Simulation summary

amorphous SiO₂ slab bearing 4.1 OH per square nanometer of surface, band of the umbrella of CH3 bonded to O (mixed with the scissor of CH2 bonded to two C; 3 modes per cell) at the reacting site after the step O-H* + Si(nPr)(OMe)3 → O-Si(nPr)(OMe)2* + MeOH, cell area 1.5 nm² by r2SCAN+rVV10 (remark: such values missed their lab check in r2SCAN+rVV10; one small patch, and a learned potential made the glass; the product may have lower forms) → lowest harmonic frequency in the band 1473 cm-1, harmonic frequency ω of the band's highest-frequency mode 1478 cm-1
clean 2×1-reconstructed Si(001) surface, band of the bend of SiH bonded to three Si (2 modes per cell) at the reacting site after the step SiH4(g) → SiH3* + H* (at neighbouring atoms of two dimers in one row (bare Si and bare Ge)), cell area 2.4 nm² by r2SCAN+rVV10 (remark: the product may have lower forms) → lowest harmonic frequency in the band 617 cm-1, harmonic frequency ω of the band's highest-frequency mode 631 cm-1
β-Si₃N₄(0001) with 6.0 NH₂/nm² and 6.0 NH/nm², band of the antisymmetric deformation of CH3 bonded to Si (4 modes per cell) at the reacting site after the step N-H* + SiMe3Cl → N-SiMe2Cl* + CH4, cell area 1.5 nm² by r2SCAN+rVV10 (remark: such values missed their lab check in r2SCAN+rVV10; the product may have lower forms) → lowest harmonic frequency in the band 1434 cm-1, harmonic frequency ω of the band's highest-frequency mode 1451 cm-1
2×1-reconstructed (100) face of germanium with each row consisting of identically oriented OH–Ge–Ge–H dimers, band of the rock of CH3 bonded to C (mixed with the rock of CH3 bonded to N; the highest in wavenumber of 3 such; 4 modes per cell) at the reacting site after the step O-H* + Hf(NEtMe)4 → O-Hf(NEtMe)3* + HNEtMe, cell area 1.3 nm² by r2SCAN+rVV10 (remark: the product may have lower forms) → lowest harmonic frequency in the band 1073 cm-1, harmonic frequency ω of the band's highest-frequency mode 1095 cm-1